At the DFT-HSE06 level, a regular Si-Si bond with added S near the interface of nitrided SiO2 on Si(001) (depth in Si = 1.2 Å, relative to interface 1) (remark: one site in one model; not checked against measurements) shows a passivation reaction energy (negative if exothermic) exchanging atoms with orthorhombic S8 (Fermi level at mid-gap of Si) of -0.36 eV and a passivation reaction energy (negative if exothermic) from H2S, releasing H2 (Fermi level at mid-gap of Si) of 0.07 eV.
According to HISS, O vacancy with added S near the amorphous SiO<sub>2</sub>/amorphous InGaZnO<sub>4</sub> interface (model 2) (5.7 Å from interface 1 on the amorphous SiO<sub>2</sub> side) (remark: one site in one model; not checked against measurements) has a passivation reaction energy (negative if exothermic) exchanging atoms with orthorhombic S8 (Fermi level at mid-gap of amorphous InGaZnO4) of -0.13 eV and a passivation reaction energy (negative if exothermic) from H<sub>2</sub>S, releasing H<sub>2</sub>, Fermi level at mid-gap of amorphous InGaZnO<sub>4</sub> of 0.36 eV.
According to HISS, an O vacancy with added S near the interface of amorphous Al2O3 on amorphous InGaZnO4 (0.2 Å into the amorphous InGaZnO4 from interface 1) (remark: one site in one model; a lower structure may be missing; includes a wider rearrangement of the stack; not checked against measurements) has a passivation reaction energy (negative if exothermic) exchanging atoms with orthorhombic S8 (Fermi level at mid-gap of amorphous InGaZnO4) of -1.27 eV and a passivation reaction energy (negative if exothermic) from H<sub>2</sub>S, releasing H<sub>2</sub>, Fermi level at mid-gap of amorphous InGaZnO<sub>4</sub> of -0.78 eV.